{"formula": "CoB2O4", "sg": "I-42d", "xc": "r2SCAN+U", "volume [Å3/atom]": 7.7}